According to r2SCAN meta-GGA, Rh diffusion along the (10$\bar{1}$1)[1$\bar{2}$10] symmetric tilt grain boundary in hcp Ru (remark: this method missed its lab check) has a migration energy of the substitutional rhodium–ruthenium vacancy complex along [1$\bar{2}$10] of 1.95 eV and a migration energy of the substitutional rhodium–ruthenium vacancy complex along [10$\bar{1}$$\bar{2}$] of 2.52 eV.